First-principles data

crystal  system  method  remark  thermodynamic threshold (T = 0 K) [eV]
the gas-phase ion-pair formation e⁻ + CuCl(NMe3) → CuCl⁻ + NMe3⁺ + e⁻  -  B2GP-PLYP-D3(BJ)//ωB97X-D3(BJ)  not checked against measurements  8.40
the gas-phase dissociative electron attachment e⁻ + SiF3(StBu) → SiF3 + StBu⁻  -  B2GP-PLYP-D3(BJ)//ωB97X-D3(BJ)  not checked against measurements  2.04
the gas-phase ion-pair formation e⁻ + GeH2(SMe2) → GeH2⁻ + Me2S⁺ + e⁻  -  PBE0-D3(BJ)//ωB97X-D3(BJ)  not checked against measurements  8.38
the gas-phase dissociative ionization e⁻ + MoFCl2 → MoCl2 + F⁺ + 2 e⁻  -  PBE0-D3(BJ)//ωB97X-D3(BJ)  not checked against measurements  22.55
gas-phase electron-impact dissociative ionization HfCl₃Br + e⁻ → Br⁺ + HfCl₃ + 2e⁻  -  PBE0-D3(BJ)//ωB97X-D3(BJ)  not checked against measurements  16.26
the gas-phase ion-pair formation e⁻ + AlCl2(OiPr) → AlCl(OiPr)⁺ (rearranged) + Cl⁻ + e⁻  -  CCSD(T)//ωB97X-D3(BJ)  not checked against measurements  8.61
the gas-phase dissociative electron attachment e⁻ + Ir(acac)(chd) → Ir(chd)⁻ + acac  acac: acetylacetonato, chd: 1,3-cyclohexadiene  B2GP-PLYP-D3(BJ)//ωB97X-D3(BJ)  not checked against measurements  4.75
capture of a free electron by vapor-phase Mo(OH)₃ with dissociation to Mo(OH)₂⁻ + OH  -  ωB97M-V//ωB97X-D3(BJ)  not checked against measurements  3.61
electron-induced heterolysis of gas-phase Au(PH₃) into the Au anion and the PH₃ cation  -  CCSD(T)//ωB97X-D3(BJ)  not checked against measurements  8.39
gas-phase dissociative ionization e⁻ + SiEtF → SiF⁺ + C2H5 + 2 e⁻  -  B2GP-PLYP-D3(BJ)//ωB97X-D3(BJ)  not checked against measurements  10.28
gas-phase dissociative electron attachment e⁻ + TaCl5(py) → TaCl4(py)⁻ + Cl  py: pyridine  r²SCAN-D4//ωB97X-D3(BJ)  not checked against measurements  2.02
gas-phase negative ion formation via e⁻ + AsClBr → AsBr⁻ + Cl  -  r²SCAN-D4//ωB97X-D3(BJ)  not checked against measurements  1.90
the gas-phase dissociative ionization e⁻ + Sn(allyl)Me3 → Sn(allyl)Me2 + CH3⁺ + 2 e⁻  -  r²SCAN-D4//ωB97X-D3(BJ)  not checked against measurements  12.77
gas-phase dissociative electron attachment e⁻ + GaMeCl → GaCl + CH3⁻  -  PBE0-D3(BJ)//ωB97X-D3(BJ)  not checked against measurements  0.97
the gas-phase dissociative electron attachment e⁻ + CH2C≡CH → CHCCH + H⁻  parent molecule: propargyl radical  ωB97M-V//ωB97X-D3(BJ)  not checked against measurements  3.31
gas-phase dissociative electron attachment e⁻ + ZnEt(OSiMe3) → ZnEt + OSiMe3⁻  -  PBE0-D3(BJ)//ωB97X-D3(BJ)  not checked against measurements  1.62
the gas-phase dissociative electron attachment e⁻ + C3F8 → i-C3F7⁻ + F  parent molecule: octafluoropropane  ωB97M-V//ωB97X-D3(BJ)  not checked against measurements  2.42
the gas-phase dissociative electron attachment e⁻ + 2-C4F8 → CF3CFCCF3 + F⁻  parent molecule: (E)-octafluoro-2-butene  B2GP-PLYP-D3(BJ)//ωB97X-D3(BJ)  not checked against measurements  1.65
gas-phase dissociative ionization e⁻ + GeCl4(PMe3) → GeCl4 + PMe3⁺ + 2 e⁻  -  ωB97M-V//ωB97X-D3(BJ)  not checked against measurements  8.14
gas-phase dissociative electron attachment e⁻ + ZrF2(NMe2)2 → ZrF(NMe2)2 + F⁻  -  PBE0-D3(BJ)//ωB97X-D3(BJ)  not checked against measurements  3.32
gas-phase dissociative electron attachment e⁻ + ZrCl3(NEt2) → ZrCl3⁻ + NEt2  -  PBE0-D3(BJ)//ωB97X-D3(BJ)  not checked against measurements; a ground state's spin is unsure  2.49
neutral loss of NH₂ on electron ionization of gaseous Ru(NH₂)₂ (products: Ru(NH₂)⁺ + NH₂ + 2 e⁻)  -  CCSD(T)//ωB97X-D3(BJ)  not checked against measurements; a ground state's spin is unsure  10.50
the gas-phase ion-pair formation e⁻ + Nb(NtBu)Cl2 → NbCl2⁻ + NtBu⁺ (rearranged) + e⁻  -  ωB97M-V//ωB97X-D3(BJ)  not checked against measurements; a ground state's spin is unsure  9.80
fragmentation of the vapor-phase pyridine complex GaCl₃(C5H5N) on electron capture into Cl⁻ and GaCl₂(C5H5N)  py: pyridine  B2GP-PLYP-D3(BJ)//ωB97X-D3(BJ)  not checked against measurements  1.00
the gas-phase dissociative ionization e⁻ + WFCl2 → WCl2⁺ + F + 2 e⁻  -  CCSD(T)//ωB97X-D3(BJ)  not checked against measurements  13.66
gas-phase negative ion formation via e⁻ + CHFClI → CHFI⁻ + Cl  -  PBE0-D3(BJ)//ωB97X-D3(BJ)  not checked against measurements  1.97
gas-phase dissociative electron attachment e⁻ + triaz → CH3CHNNNCH(CH3)2 + CH3⁻  parent molecule: the neutral radical of the 1,3-diisopropyltriazenido ligand  PBE0-D3(BJ)//ωB97X-D3(BJ)  not checked against measurements  1.47
gas-phase dissociative ionization e⁻ + 4-FC6H4NH2 → C6H6N⁺ (SMILES Nc1cc[c]cc1) + F + 2 e⁻  parent molecule: 4-fluoroaniline  r²SCAN-D4//ωB97X-D3(BJ)  -  12.77
gas-phase dissociative electron attachment e⁻ + CoCl2(OMe2) → CoCl(OMe2) + Cl⁻  -  B2GP-PLYP-D3(BJ)//ωB97X-D3(BJ)  not checked against measurements; spin-contaminated  0.16
gas-phase dissociative ionization e⁻ + ZrCl(OMe)2 → Zr(OMe)2⁺ + Cl + 2 e⁻  -  B2GP-PLYP-D3(BJ)//ωB97X-D3(BJ)  not checked against measurements  11.18
the gas-phase dissociative electron attachment e⁻ + tBuCOOH → CH3C(CH2)(CH3)C(O)OH + H⁻  parent molecule: pivalic acid  PBE0-D3(BJ)//ωB97X-D3(BJ)  not checked against measurements  3.60
the gas-phase ion-pair formation e⁻ + SF4Cl → SF3Cl⁺ (as loosely held pieces) + F⁻ + e⁻  -  B2GP-PLYP-D3(BJ)//ωB97X-D3(BJ)  not checked against measurements  8.75